Simulation summary

compound  space group  functional  result
Zr4Ni3Ir  Pmm2  r2SCAN meta-GGA  elastic constant C$_{11}$ 183 GPa; elastic constant C$_{12}$ 143 GPa; elastic constant C$_{13}$ 119 GPa; elastic constant C$_{22}$ 216 GPa; elastic constant C$_{23}$ 138 GPa; elastic constant C$_{33}$ 219 GPa
1T-platinum ditelluride  -  r2SCAN+rVV10  Bader volume averaged over Pt sites 21.1 Å3; Bader volume averaged over Te sites 26.9 Å3